DFT results

When the third transition state in the aqueous cleavage of the Ga-O bond of Ga(OH)2(H2O)-OZn(OH)(H2O)2 (a cluster model of an oxide of In, Ga, Zn or Sn, such as IGZO or ITO) by oxalic acid (3 further explicit waters, etchant at 1 mol/L, a path on which the metal first binds the new group; at this point: Ga-O breaks and H transfer) is calculated with ωB97M-V/SMD//B3LYP-D4, the Ga-O Wiberg bond order (bond to the leaving group) is 0.17, the intrinsic atomic orbital charge on the central Ga is 1.29 e and the intrinsic atomic orbital charge on the leaving O is -0.99 e.

We ran ωB97M-V/SMD//B3LYP-D4 on the second saddle point on the aqueous HF2⁻/NH4⁺ cleavage path of the Ga-O bond of Ga(OH)2(H2O)-OGa(OH)2(H2O) (cluster model of Ga2O3), HF2⁻ attacking (3 further explicit waters, etchant at 1 mol/L, its parts already together, a path on which the metal first binds the new group; at this point: Ga-F forms and H transfer) and found that its Ga-O Wiberg bond order (bond to the leaving group) is 0.50, its intrinsic atomic orbital charge on the central Ga is 1.38 e, its intrinsic atomic orbital charge on the leaving O is -0.84 e and its Ga-F Wiberg bond order (forming bond) is 0.12.